Compound & Symmetry & Functional & Result \\
\hline
Mg$_5$Al$_7$O$_{16}$ & #10 & DFT-r2SCAN & saturation magnetisation μ_0M_s 0.043 T; spin polarization at E$_F$ -99 % \\
Ca$_3$Zn$_4$Ga$_4$ & #71 & DFT-r2SCAN & Drude plasma frequency 5.04 eV; √⟨v_F²⟩ 7.04 ×10⁵ m/s; ρλ 14.5 ×10⁻¹⁶ Ω m²; minimum plasma frequency 3.57 eV; plasma frequency along the direction where it is highest 6.28 eV; electrical resistivity times electron mean free path (ρ·λ) for transport along the best axis 10.1 ×10⁻¹⁶ Ω m² \\
CaYNi$_4$Sn$_2$ & #187 & DFT-r2SCAN & calcium 3d density of states at the Fermi energy per eV per calcium atom 0.25; yttrium 4d density of states at the Fermi energy per eV per yttrium atom 0.51; nickel 3d density of states at the Fermi energy per eV per nickel atom 0.56; tin 5s density of states at the Fermi energy per eV per tin atom 0.022; tin 5p density of states at the Fermi energy per eV per tin atom 0.58 \\
orthorhombic cobalt monophosphide & - & DFT-r2SCAN & Curie temp. 80 K; MFA critical temperature T$_c$ 98 K; Weiss temperature θ$_W$ 98 K; bandwidth of spin-wave excitations 264 meV \\
TbDy(PO$_4$)$_2$ & #119 & r²SCAN shifted to the HSE06 gap & refractive index extrapolated to infinite wavelength 1.74; electronic contribution to the dielectric constant 3.01; RI at 589 nm 1.75; long-wavelength birefringence 0.073; refractive-index anisotropy at 589 nm 0.076; Abbe value 73 \\
C$_{16}$H$_{10}$CuN$_{12}$ & #2 & r²SCAN+rVV10 & N$_v$ at 300 K 6.6e+20 cm⁻³; spacing between the uppermost valence band and the next one of like spin 0.00 eV; energy offset to the valence-band maximum of the other spin channel 0.03 eV \\
Sr3Pd2 & R-3 & DFT-r2SCAN & ΔE$_f$ -0.54 eV per atom \\
LiSrWF$_8$ & #82 & r²SCAN+U & calculated band-gap energy 3.38 eV \\